Computed values

B<sub>6</sub>Ni<sub>23</sub> [Fm-3m, no. 225], (100) slab, slab: large / learned potential, on a structure that it relaxed and DFT didn't / adsorption energy of H2O by a learned potential, on a structure that it relaxed and DFT didn't -0.66 eV / adsorption energy of NH3 by a learned potential, on a structure that it relaxed and DFT didn't -1.21 eV / adsorption energy of H2O less that of NH3 by a learned potential, on a structure that it relaxed and DFT didn't 0.54 eV
CsFO<sub>6</sub>W<sub>2</sub> [C2, no. 5], (001) slab / learned potential, on a structure that it relaxed and DFT didn't / adsorption energy of H2O by a learned potential, on a structure that it relaxed and DFT didn't -0.66 eV
Co<sub>5</sub>Ir<sub>2</sub>Pd<sub>8</sub> [I4/m, no. 87], (213) slab, slab: large / learned potential, on a structure that it relaxed and DFT didn't / adsorption energy of H2O by a learned potential, on a structure that it relaxed and DFT didn't -0.50 eV / adsorption energy of NH3 by a learned potential, on a structure that it relaxed and DFT didn't -1.19 eV / adsorption energy of H2O less that of NH3 by a learned potential, on a structure that it relaxed and DFT didn't 0.69 eV
hP12-tungsten diboride, (10-12) slab, slab: large / learned potential, on a structure that it relaxed and DFT didn't / adsorption energy of H2O by a learned potential, on a structure that it relaxed and DFT didn't -0.99 eV / adsorption energy of NH3 by a learned potential, on a structure that it relaxed and DFT didn't -1.53 eV / adsorption energy of H2O less that of NH3 by a learned potential, on a structure that it relaxed and DFT didn't 0.54 eV